{"compound": "amorphous HfO2 with 6.7 F per nm²", "system": "reaction Hf* + F* + H2(g) → HfH* + HF(g) at a top Hf atom (originally bonded to 5 F and 1 O), 1.19 nm² cell", "method": "HSE06-D3(BJ)//r2SCAN+rVV10", "remark": "not checked against measurements; one patch of a glass that a learned potential made; the surface is metastable, as it has a lower form", "ligand-uptake reaction energy [eV]": 1.88}
{"compound": "am-Al2O3 with 7.2 F per nm² of surface", "system": "reaction AlCl2* + F* + HCl(g) → AlCl3* + HF(g) at a top Al atom (originally bonded to 2 O and 2 F), 1.11 nm² surface cell", "method": "RPBE//r2SCAN+rVV10", "remark": "not checked against measurements; a state may be metastable; one patch of a glass that a learned potential made; the surface is metastable, as it has a lower form", "ligand-uptake reaction energy [eV]": 1.18}
{"compound": "α-AlF3 (11-20) surface", "system": "reaction Al(CH3)* + F* + CH4(g) → Al(CH3)2* + HF(g) at a top Al atom (originally bonded to 5 F), 1.39 nm² surface cell", "method": "HSE06-D3(BJ)//r2SCAN+rVV10", "remark": "not checked against measurements; a state may be metastable", "ligand-uptake reaction energy [eV]": 3.31}
{"compound": "HfF4(100) plus one HfF4 unit", "system": "reaction Hf(acac)* + F* + Hacac(g) → Hf(acac)2* + HF(g) at the added Hf atom (originally bonded to 6 F), 1.52 nm² surface cell", "method": "HSE06-D3(BJ)//r2SCAN+rVV10", "remark": "not checked against measurements", "ligand-uptake reaction energy [eV]": -0.57}